{"compound": "near-interfacial O-DB (backed by 2 Al, H added) in the amorphous Al2O3/1L-WSe2 stack", "system": "1.5 Å into the a-Al2O3 from interface 1", "method": "HSE06+D3(BJ)", "remark": "one site in one model; a lower structure may be missing; not checked against measurements", "binding energy (positive if bound) relative to interstitial H 4.8 Å into the amorphous Al2O3 (Fermi level at the VBM of monolayer WSe2) [eV]": 1.92, "binding energy (positive if bound) relative to interstitial H 4.8 Å into the amorphous Al2O3 (Fermi level at mid-gap of monolayer WSe2) [eV]": 1.92, "binding energy (positive if bound) relative to interstitial H 4.8 Å into the amorphous Al2O3 (Fermi level at the CBM of monolayer WSe2) [eV]": 1.54}